formula, case, theory, remark, local spin population from Voronoi analysis [electrons]
ferroelectric orthorhombic hafnium dioxide, "La–Zr defect pair (La(Hf)–Zr(Hf)), charge 0, spin 1/2, about C1 symmetry, nucleus: La with 8 O at 2.29 to 2.97 Å, part of the defect, 2.32 Å from the atom with the most spin", r²SCAN on HSE06 geometries, "a lower, rearranged state exists; the electron may be partly the host's own", 0.033